DFT results

formula  symmetry  theory  remark  energy of formation [eV/atom]
monoclinic La4SeS3Cl4  Pm  r2SCAN meta-GGA  -  -2.60
rhombohedral ScRbSe2  R-3m  WC  -  -1.62
monoclinic Ga2In2S5Se  C2  DFT (PBEsol)  -  -0.53
monoclinic Sn4PbMgS6  P2/m  DFT (PBEsol)  -  -0.62
cubic Cu3V  Fm-3m  r2SCAN meta-GGA  -  0.16
In3GaAlSb5  Imm2  DFT (PBEsol)  -  -0.08
tetragonal SnCu2Au2Sb  I4mm  LAK  doubtful: it includes the strain energy of another functional's geometry  0.05
Ca2SrWO6  C2/m  r2SCAN+D3(BJ)  -  -2.99